HSE03 run on Ti3In (Pm-3m, No. 221) finished: density of states within about 0.2 eV of the Fermi level = 0.874 states/eV per atom
DFT-r2SCAN run on Nb2Mo3 (C2/m, No. 12), (100) surface plane, 6.5 Å film (remark: doubtful) finished: density of states within about 0.2 eV of the Fermi level = 1.019 states/eV per atom